Calculated properties

crystal, space group, system, theory, remark, result
tetragonal Cu₂MnAlSe₄, I4̄, "(101) slab, terminated by half a layer of Cu over Se", DFT (r2SCAN), -, vacuum work function 5.81 eV
monoclinic hafnium zirconate, Pc, "silicon–aluminum defect pair (Si_Hf–Al_Hf), an ordered alloy", DFT (r2SCAN), some electrons of Al_Hf–Si_Hf(-3) may be the host's own, transition level ε(-/3-) measured from the VBM 4.32 eV
C0.967Sn0.033, Fd-3m, random alloy, hybrid DFT (HSE06), -, calculated Eg (with SOC) 3.58 eV
hexagonal BaGeSi₃O₉, P6̄c2, aluminum atom occupying a germanium lattice site, r2SCAN with HSE06 band edges, further charges may be stable, "ZPL energy for electron capture by the 0 charge state 4.30 eV; relaxation energy for electron capture in charge state 0 1.26 eV; mean phonon energy Eph for capture of an electron by the 0 charge state 84 meV; HR factor S, lower limit (e⁻ capture, charge state 0) 14.9; classical electron capture barrier ΔEb (initial charge 0) 1.83 eV; luminescence band maximum for radiative capture of an electron by the defect with charge 0 3.04 eV"
zircon-type scandium orthovanadate, I4₁/amd, scandium self-interstitial, r2SCAN with HSE06 band edges, further charges may be stable, unpaired-spin count for q = +3 0.00; unpaired-spin count for q = +2 1; unpaired-spin count for q = +1 2
anatase (titanium(IV) oxide), -, self-trapped hole, DFT (r2SCAN), -, self-trapping energy 0.35 eV; trap level above the valence band edge 1.25 eV; lattice distortion energy 0.90 eV; hopping barrier 0.09 eV
rhombohedral FeTi₂(PO₄)₃, R3̄c, "(101̄4) slab, terminated by O over TiO", DFT (r2SCAN), -, Δz of surface O (positive away from the slab center) -0.14 Å
rhombohedral SrCaNiZn, R3m, -, r2SCAN+rVV10, -, strain ε of the layer when freed from the bulk 0.9 %; interlayer spacing in the crystal 7.53 Å; closest atomic contact between neighboring layers 4.33 Å
orthorhombic C₆H₄Ag₂N₈, Pna2₁, "hydrogen vacancy, site 4a at 0.15 0.78 0.26, in equilibrium with the phases into which the crystal would decompose", r2SCAN+rVV10 with HSE06 band edges, -, defect formation energy with EF halfway between the VBM and CBM 1.93 eV
tetragonal SrMgSbF, P4/nmm, "aluminum atom occupying a magnesium lattice site, in the growth that favours it most", r2SCAN with HSE06 band edges, -, formation energy E_f of the defect with charge +1 for a Fermi level at the top of the valence band -0.86 eV; formation energy E_f of the defect with charge 0 for a Fermi level at the top of the valence band 0.80 eV
hexagonal Sc₂AsSe, P6₃/mmc, "selenium vacancy hopping, path: the easiest", r2SCAN on a learned potential's paths, -, migration barrier 2.46 eV
cubic Sc₃MgO, Pm3̄m, "neutral scandium vacancy, Sc-rich", DFT (r2SCAN), -, formation energy E_f 1.57 eV